DFT results

With r2SCAN+rVV10, we obtain for a wurtzite-phase Al0.67Sc0.33N (0001) layer between two grounded Ti-terminated TiN (111) contacts (8 cation planes thick, ordered alloy with zigzag chains of the rarer cation, rock-salt TiN strained to fit the film, single domain, with Y in place of all the outermost cations at its top interface, polarized away from the top interface, planes counted from the interface that the polarization points away from) (remark: not checked against measurements; the electrode is strained by up to 5.6%) an average cation charge from Bader analysis in cation layer 1 of 1.68 e, an average cation charge from Bader analysis in cation layer 2 of 2.16 e, an average cation charge from Bader analysis in cation layer 3 of 2.22 e, an average cation charge from Bader analysis in cation layer 4 of 2.23 e, an average cation charge from Bader analysis in cation layer 5 of 2.23 e and an average cation charge from Bader analysis in cation layer 6 of 2.22 e.
With r2SCAN+rVV10, we obtain for an orthorhombic (Pca2_1) Hf0.5Zr0.5O2(001) ferroelectric capacitor with Ti-terminated TiN(111) electrodes at zero bias (8 cation planes thick, ordered alloy, rock-salt TiN strained to fit the film, abrupt single-domain model, polarization counted from cubic fluorite, polarized from bottom to top, with one added H atom between cation planes 1 and 2 from the bottom, one per 79 Å², neutral cell, planes counted from the interface that the polarization points away from) (remark: not checked against measurements; the defect may be spread over several sites; the film became distorted at an interface) an average cation charge from Bader analysis in cation layer 1 of 2.24 e, an average cation charge from Bader analysis in cation layer 2 of 2.66 e, an average cation charge from Bader analysis in cation layer 3 of 2.67 e, an average cation charge from Bader analysis in cation layer 4 of 2.67 e, an average cation charge from Bader analysis in cation layer 5 of 2.67 e and an average cation charge from Bader analysis in cation layer 6 of 2.64 e.